Simulation summary

InN (P63mc) with C on 2.78% of the In sites (8.9×10²⁰ cm⁻³), periodic array of neutral dopants, at the undoped r2SCAN lattice, site symmetry m | r2SCAN (remark: not checked against measurements) | Δc/c upon cell relaxation: -0.757 % | strain normal to the c axis if the cell were allowed to relax: -0.137 % | linear lattice dilation per unit dopant density: -3.86 Å^3